{"compound": "a-InGaZnO4 (cooling rate 3 K/ps)", "system": "In atom (bonded to 6 O; 2.81 Å from the defect) at interstitial H (charge +1; as a hydroxyl; nearest metals In at 2.3 Å, Zn at 2.4 Å, Zn at 2.4 Å, Ga at 2.7 Å and In at 2.8 Å)", "method": "r²SCAN", "remark": "not checked against measurements; a learned potential made the glass; includes a lasting rearrangement of the glass; without the cell's charged background, about 0.2 eV higher per unit of positive charge; with the core hole its sign may differ", "initial-state In 1s binding-energy shift (relative to its element's mean in the defect-free film) [eV]": -0.32, "initial-state In 1s binding-energy shift (relative to the same atom without the defect) [eV]": 0.09}